Calculated properties

Q: What does HSE06 on r²SCAN geometries give for an In atom (bonded to 5 O; 3.11 Å from the defect) at an O vacancy holding one H (charge +1; as H on metal; the missing O was bonded to 3 In; nearest metals In at 1.9 Å, In at 2.1 Å, In at 2.3 Å, In at 3.1 Å and Ga at 3.3 Å) in amorphous In-Ga-Zn oxide (In:Ga:Zn = 2:1:1) (remark: such values missed their lab check, which had only other elements; a learned potential made the glass)?
A: The quadrupole coupling C_Q of ¹¹⁵In is -123 MHz.